Computed values

* tetragonal NiAcGe₂Si (space group I4mm, No. 107): DFT-r2SCAN resistivity ρ at 300 K 12.9 uOhm cm
* tetragonal Ga₆NbZr (space group P4/mmm, No. 123): DFT-r2SCAN resistivity ρ at 300 K 16.6 uOhm cm
* tetragonal Zr₂GaGeTe₂ (space group P4̄m2, No. 115): DFT-PBEsol resistivity ρ at 300 K 20.6 uOhm cm
* YSnGe (space group Cmcm): DFT-PBEsol resistivity ρ at 300 K 17.1 uOhm cm